- HfNbCoSi2 in C2/m, #12, Zn on the Si site (ZnSi) (next to 3 Co, 4 Hf, 1 Nb and 1 Si), 1 out of 12: r2SCAN lattice constant a 9.586 Å, lattice constant b 3.845 Å, lattice constant c 9.186 Å, mean distance from the doped site to its 9 nearest neighbours 2.587 Å, change in volume per atom 0.592 %
- TbIrSi3 in I4mm, #107, Ga on the Si site (GaSi) (5-fold site), 1 out of 15: PBEsol density of states within about 0.4 eV of the Fermi level 1.428 states/eV per atom, spin polarisation near the Fermi level -81.42 %, net spin moment of the cell 28.94 μB, largest spin moment on one atom 5.820 μB
- Ba2CN2I2 in C2/m, #12, (010) surface plane, film thickness 4.7 Å: PBEsol surface energy 0.24 J/m²
- CaAgBi in Cmc21, Pt substituting for Ag, 1 in 8: PBEsol substitution energy -0.42 eV
- Cs2RbInI4 in P2/m, #10, Hg on the In site (HgIn), 1 out of 4: mBEEF (remark: doubtful: it includes the strain energy of another functional's geometry) substitution energy 1.36 eV
- AgInTe2 in I-42d, #122, Mn on the Ag site (MnAg), 1 out of 8: PBEsol net spin moment of the cell 4.081 μB, largest spin moment on one atom 3.941 μB
- In2Ga4PAs5 in Cm, #8, Pb on the In site (PbIn) (next to 2 As and 2 P), 1 out of 6: mBEEF calculated widest gap near the Fermi level 0.227 eV, calculated gap between filled and empty levels 0.000 eV
- Zn2In2S5 in R3m, #160, Ga on the Zn site (GaZn) (site 1 of 2), 1 out of 8: r2SCAN+D3(BJ) (remark: doubtful: the moment doesn't fit the electron count, so bands are partly filled on this k-mesh) net spin moment of the cell 0.556 μB, largest spin moment on one atom 0.093 μB
- Ti2Se3 in P-31c, #163, neutral vacant Ti site (VTi) (site 2 of 3), 40 atoms/cell: OFR2 density of states within about 0.4 eV of the Fermi level 0.653 states/eV per atom
- Sc4BiTe2Se in P2/m, #10, Cl on the Se site (ClSe), 1 out of 4: PET-OMat-S (machine-learned potential) substitution energy 0.94 eV
- CsZnInCl6 in P312, #149: HSE06 calculated widest gap near the Fermi level 5.224 eV, calculated gap between filled and empty levels 5.224 eV
- Sc5Pd4Si6 in C2/m, #12, neutral O interstitial (O_i), 30 atoms/cell: r2SCAN density of states within about 0.4 eV of the Fermi level 0.313 states/eV per atom